Computed values

When RuIrSe4 (P2/m) is calculated with LAK (remark: doubtful: it includes the strain energy of another functional's geometry), the formation energy is -0.21 eV/atom.
When CoSb6Te2 (P-62m) is calculated with r2SCAN meta-GGA, the formation energy is 0.28 eV/atom.